First-principles data

| Crystal | Space group | Case | Method | Remark | Result |
|---|---|---|---|---|---|
| Pd2SrGe2 | I4/mmm | - | r2SCAN meta-GGA | - | density of electronic states g(E) within roughly 0.4 eV on either side of the Fermi level 0.512 states/eV per atom |
| InAlSc4N6 | Pmmm | superlattice with a 1 + 1 repeat | WC | doubtful: it includes the strain energy of another functional's geometry | formation enthalpy -1.48 eV per atom |